When the 189Os Mössbauer effect in YbOsB2 [Pnma, no. 62] is calculated with r2SCAN meta-GGA, the Os Mössbauer isomer shift with respect to the ¹⁸⁹Ir source is -0.21 mm/s.